Calculated properties

Crystal & System & Theory & Remark & Fermi level, counted upwards from the conduction band minimum, at which the ion takes two electrons and parts into a neutral O vacancy and a distant ion (charge +1) [eV] \\
\hline
Cl on O's site in amorphous InGaZnO4 of low density (5.24 g/cm³) & mean over sites & HSE06 & a learned potential made the glass; not checked against measurements & 0.41 \\